First-principles data

[DFT-HSE06] germanium vacancy (V_Ge) in the vicinity of the Ge(001)-Al2O3 interface, Ge side of interface 1 (upper Ge(001) face adjoining Al2O3), depth 4.7 Å, site with 4 Ge neighbors (remark: one site in one model; shallow levels aren't counted): stable charge with the Fermi level at the VBM of Ge = -2 e, stable charge with the Fermi level at the CBM of Ge = -3 e
[DFT-r2SCAN] unsaturated bond on a Ge atom bonded to three O atoms, close to the interface of GeO2 on Ge(111), in the amorphous GeO2, 5.9 Å away from interface 2 (remark: one site in one model; shallow levels aren't counted; its depth differs with its charge): stable charge with the Fermi level at the VBM of Ge = 1 e, stable charge with the Fermi level at the CBM of Ge = -1 e